First-principles data

LaSc2BiO6 (space group R3), Zr substituting for Sc (site 2 of 2), 12.5% Zr | DFT-PBEsol | net spin moment of the cell 0.999 μB | largest spin moment on one atom 0.366 μB
In4As3N (space group P-43m, cubic) | DFT-PBE | volume 25.6 Å³ per atom
Al2In2Sb3As (space group Cmm2) | MACE-MPA-0 (machine-learned potential) | transverse speed of sound in a polycrystal 2.103 km/s | elastic Debye temperature 222.6 K
InGa5N6 (space group P3m1, trigonal), C_N (site 2 of 6), C doping level: 16.7% | DFT-r2SCAN (remark: doubtful) | net spin moment of the cell 0.148 μB | largest spin moment on one atom 0.046 μB
rhombohedral bismuth triiodide (space group R-3, rhombohedral) | revTPSS | electron effective mass 0.56 electron masses
(11-20) ordered Na0.5Li0.5Cl surface (space group R-3m, rhombohedral), 7.5 Å thick | PBE+D3(BJ) (remark: doubtful: it includes the strain energy of another functional's geometry) | surface energy 0.49 J/m²
Rh2O3 (space group R-3c), (0001) surface, 9.2 Å film | optB88-vdW | ionization energy 5.29 eV
ZrSnS4 (space group C2/m, monoclinic), sheet, N = 3 layers | DFT (LDA) | work function 6.46 eV
GeBiSbTe4 (space group R3m, rhombohedral), sheet, 1 layer thick | SCAN (remark: doubtful) | ionization energy 4.77 eV
MnFeCo (space group Fmm2, orthorhombic) | PW91 | magnetic moment 1.69 μB per atom
α-cadmium sulfate | PBE+D3(BJ) (remark: doubtful: it includes the strain energy of another functional's geometry) | formation energy -1.32 eV per atom; vs experimental value: formation enthalpy -933.5 kJ/mol, or -1.613 eV/atom (298 K)
(010) Pt2Pd3 surface (space group Immm, orthorhombic), 7.9 Å thick | DFT-PBE | surface energy 1.65 J/m²
(001) pyrite-type platinum dibismuthide surface, 13.4 Å thick | DFT (LDA) | density of states within about 0.2 eV of the Fermi level 0.402 states/eV per atom
LaOH (space group P4/nmm, tetragonal) | DFT (LDA) (remark: doubtful: it includes the strain energy of another functional's geometry) | formation energy -2.45 eV per atom
(110) antifluorite lithium sulfide surface, 6.0 Å thick | rSCAN | computed smallest direct gap 3.707 eV
In2SiGeO7 (space group Cm, monoclinic) | PBE+D3(BJ) (remark: doubtful) | hole mass (harmonic mean over directions) 2.376 m_e